Computed values

Within MS1, CsPSSe2 (Immm) is found to have a m_h* (harmonic average over directions) of 1.221 m0.
Within DFT (PBEsol), Ba2SeS2 (C2/m) is found to have a m_h* (harmonic average over directions) of 0.834 m0, a modulus of rigidity (Hill average) of 18.17 GPa, a VRH Young's modulus of 47.86 GPa, an ω_max(Γ) of the simulation cell of 249.6 cm⁻¹, a Hill-averaged Poisson ratio of 0.317 and an isotropic aggregate V_P of 3.823 km s⁻¹.
Sr3Ca3Ga4As8 (C2) was studied in r²SCAN+D3(BJ), where its m_h* (harmonic average over directions) equals 0.261 m0 and its energy relative to the composition-weighted average of Ca3Ga2As4 and Sr3Ga2As4 in their C2/c forms equals 7.402 meV per atom.
TlAsF4 (C2) was studied in DFT (PBEsol) (remark: doubtful), where its m_h* (harmonic average over directions) equals 2.997 m0.
NaPtPS2O2 (Ima2) was studied in WC, where its m_h* (harmonic average over directions) equals 2.268 m0.
InSnO3 (P-31m) was studied in rVV10, where its m_h* (harmonic average over directions) equals 0.801 m0, its modulus of rigidity (Hill average) equals 24.72 GPa, its VRH Young's modulus equals 67.08 GPa, its C11 equals 148.7 GPa and its C12 equals 60.78 GPa.
Within DFT (r2SCAN), AgGa5S4Se4 (P-42m) is found to have a m_h* (harmonic average over directions) of 0.816 m0 and an ω_max(Γ) of the simulation cell of 360.9 cm⁻¹.
CeNI (P4/nmm) was studied in DFT (PBEsol), where its m_h* (harmonic average over directions) equals 0.624 m0.